Simulation summary

Compound & Symmetry & System & Theory & Remark & Lowest zone-center optical phonon frequency (negative if imaginary) [cm^-1] \\
\hline
PbMg₅Se₆ & No. 156 & - & MACE-MPA-0 (machine-learned potential) & - & 10.77 \\
L12 AuPd₃ & - & - & DFT-r2SCAN & - & 121.6 \\
PbSnO₂ & - & freestanding sheet, biaxially strained in plane by +4% & DFT-PBE & - & 79.30 \\
Cd2HgZnS4 & Cm & - & PET-OMat-S (machine-learned potential) & - & -95.71 \\
zircon-type lutetium orthovanadate & - & - & DFT-PBE & - & 99.19 \\
Ru3NiSi8 & R-3m & - & PET-OMat-S (machine-learned potential) & - & 59.61 \\
wurtzite gallium(III) nitride & - & +2% equibiaxial strain in (0001) & PET-MAD-S 1.6 (machine-learned potential) & - & 143.7 \\
Y2Sc5N7 & R-3m & - & PET-MAD-S 1.6 (machine-learned potential) & - & 87.73 \\
fluorite magnesium fluoride & - & ε = -3% along [110], all other strain components zero & DFT-PBE & - & 233.2 \\
alpha-titanium & - & - & DFT-PBE & - & 133.0 \\
ordered Sr₀.₅Ca₀.₅F₂ & No. 129 & - & vdW-DF-cx & - & 80.66 \\
CdHgSnSe₄ & No. 82 & - & DFT-PBE & - & 42.43 \\
orthorhombic SiSe2 & Ibam & +1.5% biaxial strain in the (001) plane & r2SCAN+D3(BJ) & - & 46.55 \\
AgPdAl₂ & No. 225 & lattice fixed to that of LiPdAl₂ & DFT-PBE & - & 128.4 \\
chalcopyrite copper gallium selenide & - & +1.5% equibiaxial strain in (001) & PET-OMAD-S+D3(BJ) (machine-learned potential) & - & 55.06 \\
ordered Sn₀.₂₅Si₀.₇₅C & No. 215 & - & DFT-PBEsol & - & 219.5 \\
Au₂CuIn₃ & No. 164 & - & SevenNet-l3i5 (machine-learned potential) & - & 25.09 \\
Ba₂FeNbO₆ (BFN) & No. 123 & - & DFT-PBEsol & not the ground state & 100.5 \\
ordered Ga₀.₂₅Al₀.₇₅N & No. 215 & - & SevenNet-l3i5 (machine-learned potential) & - & 237.9 \\
Na₂LiS₃ & No. 38 & - & DFT-PBEsol & - & -111.4 \\
AlB3N3P & Pmm2 & - & GFN1-xTB (tight binding) & - & -243.6 \\
Cd₃S₂Se & No. 156 & -2% equibiaxial strain in (0001) & Stillinger-Weber (force field) & - & 70.55 \\
Hg₃STe₂ & No. 156 & - & PET-OMAD-S (machine-learned potential) & - & 13.46 \\
HfNb₃N₄ & No. 44 & - & PET-OMat-S (machine-learned potential) & - & 147.6 \\